Computed values

1. Re₆Mn₂₃ (space group No. 42): r²SCAN mass per unit volume 10.11 g/cm3, signed distance to the hull of all other phases (positive above) 45 meV/atom, atomization energy per atom 4.09 eV/atom, electronic DOS g(E_F) 0.69 per eV per atom
2. Ta₂Se₃ (space group No. 11): r²SCAN mass per unit volume 9.77 g/cm3, signed distance to the hull of all other phases (positive above) 19 meV/atom, atomization energy per atom 5.55 eV/atom, electronic DOS g(E_F) 0.38 per eV per atom; vs experiment: density 10.04 g/cm³ (Mo2S3 type, X-ray density, X-ray diffraction)
3. Tl₉InTe₆ (space group No. 87): r²SCAN+rVV10 mass per unit volume 8.91 g/cm3, signed distance to the hull of all other phases (positive above) 6 meV/atom, atomization energy per atom 2.80 eV/atom
4. Cu₃BeTe₄ (space group No. 121): r²SCAN+rVV10 mass per unit volume 6.16 g/cm3, signed distance to the hull of all other phases (positive above) 47 meV/atom, atomization energy per atom 3.41 eV/atom, electronic DOS g(E_F) 0.51 per eV per atom
5. AlTi₃N₅ (space group No. 141): r²SCAN mass per unit volume 4.34 g/cm3, signed distance to the hull of all other phases (positive above) 138 meV/atom, atomization energy per atom 6.17 eV/atom, electronic DOS g(E_F) 0.13 per eV per atom
6. vanadium(III) sulfide (space group No. 15): r²SCAN mass per unit volume 3.83 g/cm3, signed distance to the hull of all other phases (positive above) 27 meV/atom, atomization energy per atom 4.84 eV/atom, electronic DOS g(E_F) 0.39 per eV per atom; vs experiment: V2S3 (phase not stated): density 4.7 g/cm³ (288 to 298 K)
7. ScHf(CN₂)₂N (space group No. 12): r²SCAN+rVV10 mass per unit volume 4.48 g/cm3, signed distance to the hull of all other phases (positive above) 7 meV/atom, atomization energy per atom 6.65 eV/atom
8. ZnAlSiP₃ (space group No. 8): LAK mass per unit volume 2.95 g/cm3, signed distance to the hull of all other phases (positive above) 45 meV/atom
9. wurtsalt ZnZrN₂ (space group No. 156): r²SCAN mass per unit volume 6.24 g/cm3, signed distance to the hull of all other phases (positive above) -57 meV/atom, atomization energy per atom 5.31 eV/atom
10. CuGaMoO₅ (space group No. 29): r²SCAN mass per unit volume 5.73 g/cm3, signed distance to the hull of all other phases (positive above) 33 meV/atom, atomization energy per atom 5.08 eV/atom
11. Sc₂VTe₅ (space group No. 7): r²SCAN+rVV10 mass per unit volume 5.71 g/cm3, signed distance to the hull of all other phases (positive above) 27 meV/atom, atomization energy per atom 4.31 eV/atom
12. AgTiNbO₅ (space group No. 2): r²SCAN mass per unit volume 5.11 g/cm3, signed distance to the hull of all other phases (positive above) 41 meV/atom, atomization energy per atom 6.04 eV/atom
13. Ni₃HfO₅ (space group No. 14): r²SCAN+U mass per unit volume 7.78 g/cm3, signed distance to the hull of all other phases (positive above) 61 meV/atom
14. FeBSe3 (space group P-1): r²SCAN+rVV10 mass per unit volume 4.07 g/cm3, signed distance to the hull of all other phases (positive above) 72 meV/atom, atomization energy per atom 4.09 eV/atom
15. manganese mononitride (space group No. 31): GGA-PBEsol mass per unit volume 6.02 g/cm3
16. Ba2MoSnAs4 (space group P-1): r²SCAN mass per unit volume 5.54 g/cm3, signed distance to the hull of all other phases (positive above) 114 meV/atom, atomization energy per atom 3.78 eV/atom, electronic DOS g(E_F) 0.26 per eV per atom